## thermal ALD of Rh on Rh(111) from RhH(PF3)4, then O3, doses: 10 Pa for 2 s then 100 Pa for 10 s, with 5 s purges
a mean-field microkinetic model on optB88-vdW//rev-vdW-DF2 (worse than guessing on published processes) results
remark: this model missed its lab check; unlimited, CVD-like growth from an endless supply of gas, with solid Rh2P favoured; the precursor alone deposits more if its residues can form a compound
net growth per cycle (GPC) of Rh at 200 °C: 61 atoms/nm²

## ABC-type thermal ALD process (A = RhCl3, B = SiHCl3, C = H2) for RhSi on Si-terminated RhSi(011) in the MnP structure (lattice constants b < a < c), doses: 10 Pa for 2 s then 100 Pa for 10 s then 100 Pa for 10 s, with 5 s purges
a mean-field microkinetic model on RPBE//rev-vdW-DF2 (worse than guessing on published processes) results
remark: this model missed its lab check; growth from the precursor alone may be false; saturation is unsure, as dense layers rebuild the surface; unlimited, CVD-like growth from an endless supply of gas, off the film's composition
net growth per cycle (GPC) of Rh at 100 °C: 4.5 atoms/nm²
net growth per cycle (GPC) of Si at 100 °C: 0.00 atoms/nm²
net growth per cycle (GPC) of Rh at 200 °C: 830 atoms/nm²
net growth per cycle (GPC) of Si at 200 °C: 0.029 atoms/nm²
net growth per cycle (GPC) of Rh at 300 °C: 10000 atoms/nm²
net growth per cycle (GPC) of Si at 300 °C: 0.012 atoms/nm²